DFT results

[DFT-PBEsol] Cu adatom on Mo(100): energy change on exchange with a surface atom = 0.093 eV
[r²SCAN with HSE06 band edges] 4H-SiC [P63mc], interstitial Au, in the growth that favours it most, with chemical potentials relative to the elements of 0 eV for Au (remark: a lower state may be missing; not checked against measurements): formation energy with Fermi level at valence band top (charge +1) = 8.32 eV, formation energy with Fermi level at valence band top (charge 0) = 10.67 eV, formation energy with Fermi level at valence band top (charge -1) = 13.03 eV, formation energy with Fermi level in mid gap = 9.89 eV
[transition-state theory on r²SCAN+rVV10] H-free amorphous silicon oxycarbide with 9 at.% C (Si42C10O64 model), reaction Si-O + NH3 → Si-NH2 + H-O of one molecule with one Si-O bond, one bond selected for low E_TS, r = 1.67 Å, CN(attacked Si) = 4 O, CN(leaving O) = 2 Si, θ(Si–O–Si) = 158° (remark: not checked against measurements; the glass is a bond-switching model; other bonds change too; may be several orders of magnitude too high; no tunnelling or back reaction): log10 of the rate per bond in s⁻¹ (in equilibrium with the gas at 1 bar, 25 °C) = 0.6
[LAK on r²SCAN geometries] amorphous InGaZnO4, Zn atom (bonded to 4 O; to 5 O without the defect; 1.91 Å from the defect) at an O vacancy (charge +2; the missing O was bonded to 1 In, 1 Ga and 2 Zn; nearest metals Zn at 1.9 Å, Ga at 2.1 Å, Zn at 2.5 Å, In at 3.0 Å and Ga at 3.1 Å) (remark: such values missed their lab check; a learned potential made the glass): quadrupole coupling C_Q of ⁶⁷Zn = 31.1 MHz
[transition-state theory on r²SCAN+rVV10] porous carbon-doped oxide (SiCOH) with a methyl-to-silicon ratio of 2:3 (Si27C18O45H54 supercell), one N2 molecule, at the bottleneck in one periodic cell, closest contact 2.96 Å between N of the gas and H of the glass, opening centred 2.98 Å from the nearest atom of the undisturbed structure (remark: not checked against measurements; the glass is a bond-switching model; may be far too high, as there is hardly a barrier; what the saddle joins is unconfirmed; a lower path may be missing; the top is approximate, as no saddle converged; uncertain by an order of magnitude or more; a real film may be far more permeable): log10 of the permeability in mol/(m s Pa) (that cell's, dilute gas, 25 °C) = -11.4, log10 of the permeability in mol/(m s Pa) (that cell's, dilute gas, 200 °C) = -11.7, log10 of the permeability in mol/(m s Pa) (that cell's, dilute gas, 400 °C) = -11.9
[HSE06 (relaxed in HSE06)] oxygen vacancy (V_O) in amorphous indium gallium zinc oxide with In:Ga:Zn = 2:1:3, structure 7, 162 atoms per cell (remark: a learned potential made the glass; not checked against measurements): long-range migration barrier from the deepest site (charge +2) = 1.48 eV
[LAK on r²SCAN geometries] amorphous 2:1:2 indium-gallium-zinc oxide, O atom (neighbours Zn at 1.90 Å (which has 4 O), Zn at 1.94 Å (4 O), In at 2.08 Å (4 O); 3.11 Å from the defect) at an O vacancy (charge +1; the missing O was bonded to 3 In; nearest metals In at 2.1 Å, In at 2.2 Å, In at 2.6 Å, In at 3.3 Å and Zn at 3.5 Å) (remark: not checked against measurements; a learned potential made the glass; this form is never the stable one in HSE06): isotropic ¹⁷O hyperfine coupling = -48.9 MHz, principal ¹⁷O hyperfine value (smallest in size) = -39.4 MHz, principal ¹⁷O hyperfine value (middle in size) = -39.6 MHz, principal ¹⁷O hyperfine value (largest in size) = -67.7 MHz
[transition-state theory on HSE06-D3(BJ)//r²SCAN+rVV10] SiOCH, modeled as methylated amorphous SiO2 with 2.8 Si-CH3 and 1.4 OH per nm², dimethylbis(methylcyclopentadienyl)hafnium adsorbed, 1.45 nm² slab cell, gas phase at 10 Pa (remark: not checked against measurements; one patch of a glass that a learned potential made; the slab may have a lower form): log10 of the equilibrium fractional coverage by the intact molecule, ignoring reactions (250 °C) = -5.6
[r²SCAN+rVV10] β-Si3N4(0001) with 6.0 NH2 and 6.0 NH per nm², reaction N-H* + BCl3 → N-BCl2* + HCl (first ligand exchange), 1.50 nm² cell (remark: the saddle may be that of another motion): zero-point correction to the activation barrier (from the adsorbed state) = -0.02 eV, zero-point correction to the transition-state energy (relative to the separated reactants) = 0.07 eV
[transition-state theory on RPBE//r²SCAN+rVV10] H-Si(100) surface (2×1, 1 H on each dimer atom), etch step (*Si)2(*SiH)SiF + HF(g) → (*Si)(*SiH)SiF2 + *SiH (HF breaking the Si-Si back bond; biaxially strained by +2%), 1.23 nm² surface cell (remark: r2SCAN+rVV10 missed its lab check on barriers): log10 of the rate of crossing the barrier in s⁻¹ (from the gas at 1 Torr, per free site, 25 °C) = -20.6, log10 of the rate of crossing the barrier in s⁻¹ (from the gas at 1 Torr, per free site, 250 °C) = -10.5, log10 of the rate of crossing the barrier in s⁻¹ (from the gas at 1 Torr, per free site, 600 °C) = -5.0
[optB88-vdW//r²SCAN+rVV10] amorphous Al2O3 with 7.2 OH per 100 Å² of surface, reaction O-H* + GaMe3 → O-GaMe2* + CH4 (GaMe3 = trimethylgallium) at a full inhibitor layer of (dimethylamino)trimethylsilane (bound by SiMe3(NMe2) + H* → SiC3H9* + C2H7N; 2.7 per nm²), 1.11 nm² supercell (remark: not checked against measurements; one patch of a glass that a learned potential made; the slab has a lower form): transition-state energy (relative to the separated reactants) = 0.24 eV, activation barrier (from the adsorbed state) = 1.00 eV, shift of the transition-state energy by the inhibitor (inhibited less uninhibited surface, each at its best site) = 1.09 eV, reaction energy (from the separated reactants to the adsorbed products) = -1.57 eV, reaction energy (from the separated reactants to the separated products) = -1.34 eV
[PBE0-D3(BJ)] gas-phase reaction WF3 → WF2 + F (remark: spin-orbit coupling is treated only roughly; a ground state's spin is unsure): bond dissociation enthalpy at 298 K = 544.1 kJ/mol, reaction entropy at 298 K and 1 bar = 111 J/(mol K)
[r²SCAN+rVV10//rev-vdW-DF2] SiCl3CH3 adsorbate on the Si termination of HfSi(210) (axis convention b < c < a) (remark: the same calculation in rev-vdW-DF2 missed its lab check): adsorption energy (negative if bound) = -0.76 eV, formation energy (against CH4(g), SiH4(g), HCl(g) and H2(g)) = -3.25 eV
[rev-vdW-DF2] As_S in free-standing monolayer 2H-MoS2 (remark: not checked against measurements): formation energy when neutral (from solid As and α-S) = 2.16 eV
[DFT (LDA)] wurtzite AlN with Sr on 8.33% of the cation sites and Ge on 8.33% of the cation sites, stress-free, one quasi-random Al40Sr4Ge4N48 cell, single domain (remark: not checked against measurements): elastic constant C11 = 325 GPa, elastic constant C12 = 130 GPa, elastic constant C13 = 111 GPa, elastic constant C33 = 323 GPa, elastic constant C44 = 92 GPa
[DFT (r2SCAN)] the Ru adatom on hcp Ru(10-12), ideal cut, lowest-energy termination (remark: not checked against measurements; uses lower magnetic states in which it wasn't relaxed): formation energy (against the bulk) = 0.31 eV
[DFT (r2SCAN)] amorphous 3:1:1 indium-gallium-zinc oxide, O atom (bonded to 1 In, 2 Ga and 1 Zn at 1.92 to 2.28 Å), defect-free, melt-quenched sample 2 (remark: such values missed their lab check; a learned potential made the glass): quadrupole coupling C_Q of ¹⁷O = -2.25 MHz, field-gradient asymmetry η = 0.54
[r²SCAN-D4//ωB97X-D3(BJ)] dissociative electron attachment to gas-phase HfCl2I yielding HfCl2⁻ + I (remark: not checked against measurements; includes a large, rough spin-orbit shift): thermochemical threshold energy at 0 K = 2.65 eV
[ωB97M-V//ωB97X-D3(BJ)] gas-phase dissociative electron attachment e⁻ + Mo(NtBu)Me → Mo(NtBu)⁻ + CH3 (remark: not checked against measurements): thermochemical threshold energy at 0 K = 2.06 eV
[DD-RSH-CAM] ScAl7N8 [Cm, No. 8], Fe substituting for Al, ordered alloy, Wyckoff position 2a, coordinated by 4 N at an average distance of 1.91 Å (remark: less sure for a partly filled d or f shell; this method missed its lab check): transition level above valence band (+1/0) = 0.66 eV, transition level below conduction band (+1/0) = 5.35 eV, transition level above valence band (0/-1) = 3.97 eV, transition level below conduction band (0/-1) = 2.05 eV
[HISS] monoclinic HfO2, Mo substituting for Hf, total spin moment of 1 μB in the +1 charge state and 2 μB in the 0 charge state (remark: such values missed their lab check): vertical emission energy if radiative (electron capture at charge +1) = 2.56 eV, vertical photoionization energy (electron release from charge 0) = 4.76 eV
[r²SCAN+rVV10] single Ga atom on suspended single-layer 1H-MoSe2 with one V_Se in the top face, adsorption from the upper side, relaxed (remark: this method missed its lab check): height above the sheet's mid-plane = 1.95 Å
[DFT (r2SCAN)] corundum-type Ga2O3, B at an interstitial site: Bader charge of the B atom (defect charge +3) = 2.41 e, Bader charge of the B atom (defect charge +1) = 1.41 e
[LAK on r²SCAN geometries] amorphous 1:3:6 indium-gallium-zinc oxide, O atom (bonded to 1 Ga and 3 Zn; 2.85 Å from the defect) at an O vacancy (charge 0; the missing O was bonded to 1 In, 2 Ga and 1 Zn; nearest metals Ga at 1.7 Å, Ga at 1.7 Å, Zn at 1.8 Å, In at 2.7 Å and Ga at 3.2 Å) (remark: such values missed their lab check; a learned potential made the glass): quadrupole coupling C_Q of ¹⁷O = -2.67 MHz
[PBEsol on r²SCAN+rVV10 geometries] free-standing (100)-oriented anatase TiO2 film (I41/amd, 8 cation layers thick), 2×1 surface unit cell, area 72 Å², HF adsorbed on both sides, 4 on each (remark: not checked against measurements): surface energy (mean of both faces, relative to the crystal and free HF at 0 K) = -0.4 J/m², energy change from the bare film (per HF taken up, negative if favorable) = -1.276 eV
[r²SCAN with HSE06 band edges] t-ZrO2, Ru substituting for Zr (remark: a further charge may be stable): highest stable charge = 4 e, lowest stable charge = -4 e
[DFT-PBEsol] A15 Mo3Sn [Pm-3n, No. 223] (remark: not checked against measurements): squared Drude plasma energy = 28.0 eV²
[transition-state theory on r²SCAN+rVV10 (no better than guessing on published processes)] TiN(111) with a full O layer on the sites of the next N layer and one third of the O terminated by H, versus amorphous SiO2 (4.1 OH/nm²), initial uptake of MoCl5 after the inhibitor acetic acid (100 Pa; a full layer wherever it stays), gas-phase precursor at a pressure of 10 Pa (remark: this method missed its lab check on sticking probabilities; first steps on ideal surfaces, not a film's selectivity; one patch of a glass that a learned potential made; the limits are for a further step that takes 1 s or no time; the slab has a lower form; this approach missed its lab check on selectivity; uptake on oxidised TiN is rough): lower limit of log10 of the uptake rate on oxidised TiN over that on SiO2 (250 °C) = 11.1, upper limit of log10 of the uptake rate on oxidised TiN over that on SiO2 (250 °C) = 17.7
[harmonic transition-state theory on optB88-vdW//rev-vdW-DF2] the reaction CHOH* → COH* + H* on Si-terminated PtSi(011) (axes b < a < c) (remark: the same calculation in rev-vdW-DF2 missed its lab check on barriers; the surface itself rearranges): log10 of the backward rate constant in s⁻¹ (300 °C, per site at unit coverages) = 3.0
[rev-vdW-DF2] surface reaction CH3CC_ads → CH3_ads + C2_ads on RuAl(100), Al termination (remark: not checked against measurements): reaction energy (each species adsorbed separately) = 0.25 eV
[ωB97M-V//ωB97X-D3(BJ)] gas-phase dissociation BH2(NHtBu)⁺ → BH(NHtBu)⁺ + H (remark: not checked against measurements): dissociation energy at 0 K = 1.32 eV
[DFT (r2SCAN)] amorphous gallium-zinc oxide (1:2 Ga:Zn), Ga atom (bonded to 4 O at 1.81 to 1.88 Å) (the lower in coupling of 2 such), defect-free, melt-quenched sample 1 (remark: such values missed their lab check; a learned potential made the glass): quadrupole coupling C_Q of ⁷¹Ga = 11.3 MHz, field-gradient asymmetry η = 0.65